DFT results

## Al4Cl16Cs3Rb [P-4, tetragonal]
r2SCAN results
formation energy per atom: -2.1 eV/atom

## FRhTe [P63/mmc, hexagonal]
r²SCAN+rVV10 results
formation energy per atom: -0.9 eV/atom

## TiRh6Si4 [P-6m2]
r2SCAN results
formation energy per atom: -0.8 eV/atom

## Ga2LiPt [Fm-3m, cubic]
PBE results
formation energy per atom: -0.6 eV/atom

## Ca2F7Y [P-1, triclinic]
PBEsol results
formation energy per atom: -4.0 eV/atom

## antiperovskite AlCY3
r²SCAN+rVV10 results
formation energy per atom: -0.5 eV/atom

## Mn3NiSi [Cm, monoclinic]
r2SCAN results
formation energy per atom: -0.3 eV/atom

## IrNi9Zr2 [P-4m2, tetragonal]
r2SCAN results
formation energy per atom: -0.3 eV/atom

## As4BaFe4Na [Cmmm, orthorhombic]
r2SCAN results
formation energy per atom: -0.5 eV/atom

## B3CeN4 [P-62c, hexagonal]
PBE results
formation energy per atom: -1.2 eV/atom

## RbNaMg2H6 [P4/mmm]
r²SCANh results
formation energy per atom: -0.3 eV/atom

## CeRh3Ga2 [P6/mmm]
PBE results
formation energy per atom: -0.7 eV/atom